DFT results

* O vacancy holding two H in amorphous In-Zn oxide (In:Zn = 1:5), Fermi level at the conduction band minimum, against ½O2 and ½H2: HSE06 (relaxed in HSE06) (remark: a learned potential made the glass; not checked against measurements) standard deviation of the formation energy over sites, charge state +2 0.41 eV, standard deviation of the formation energy over sites, charge state 0 0.36 eV
* one Cl atom replacing one O atom in a-InGaZnO4, Fermi level at the conduction band minimum, against ½Cl2 and ½O2: HISS (remark: a learned potential made the glass; not checked against measurements; some of its traps are shallow in r2SCAN, and may ionise in a larger cell) standard deviation of the formation energy over sites, charge state -1 0.68 eV